Calculated properties

Compound  Symmetry  Case  Method  Remark  Result
Bi2SSeTe  R3m  two-dimensional structure, 1 layer thick  PBE+D3(BJ)  -  average nearest-neighbor distance ⟨dNN⟩ 2.894 Å; geometric thickness (center to center of the outermost atoms) 7.198 Å; a-axis lattice constant 4.166 Å
caesium dichloroiodide  R-3m  (11-20) facet, thickness t = 6.0 Å  HSE06@PBE  -  E_vac − E_CBM 3.31 eV
Au4AsP5  Cm  -  PET-OMat-S (machine-learned potential)  -  V/N 19.9 Å³ per atom
Cs4Br3Cl  Im-3m  -  PBEsol  -  ⟨ε∞⟩ 3.127; orientationally averaged refractive index in the long-wavelength limit 1.768; Δn (ne − no) 0.000
BiSbSeTe2  C2/m  sheet, 1 layer  PBE+D3(BJ)  -  formation energy from the elements -0.16 eV atom⁻¹
In2SbBi  P4mm  -  rVV10  doubtful  DOS near EF (about ±0.4 eV) 0.291 states/eV per atom
MnCoPd2  Pmmm  (110) surface, 8.9 Å film  r2SCAN  -  work function φ 4.60 eV
SnMgSSe  R3m  (11-20) facet, thickness t = 3.9 Å  MACE-MPA-0 (machine-learned potential)  -  surface energy σ 0.16 J/m²